Rh self-diffusion along the coincidence interface of Rh(111) with N-terminated TiN(111), matched at 16:13 surface cells, rotated by 13.9°, TiN strained by -0.4% and -0.4%
functional: r2SCAN
remark: this method missed its lab check; an idealized interface
formation energy of the Rh vacancy: 0.40 eV
formation energy of the Rh self-interstitial: 4.09 eV